- BiSbTe3 (P2/m), Al_i, chemically ordered alloy: DD-RSH-CAM (remark: this charge state isn't settled) shortest Al–Te bond length, q = +3 2.57 Å, shortest Al–Te bond length, q = +1 2.64 Å